Calculated properties

Compound, Symmetry, Method, Result
Ag2BeSiTe4, I-4, r2SCAN+rVV10 and r2SCAN, elastic constant C16 -0.2 GPa
europium(II) tetraborate, "Pmn2₁, No. 31", r2SCAN and HSE06, elastic constant C11 306 GPa; elastic constant C12 87.6 GPa; elastic constant C13 70.0 GPa; elastic constant C22 352 GPa; elastic constant C23 60.9 GPa; elastic constant C33 377 GPa
HfAuIn, "F-43m, No. 216", r2SCAN, elastic constant C11 187 GPa; elastic constant C12 95.1 GPa; elastic constant C44 71.4 GPa
Cu8GeS6, Pmn21, r2SCAN, elastic constant C11 123 GPa; elastic constant C12 57.3 GPa; elastic constant C13 68.9 GPa; elastic constant C22 90.1 GPa; elastic constant C23 52.0 GPa; elastic constant C33 84.5 GPa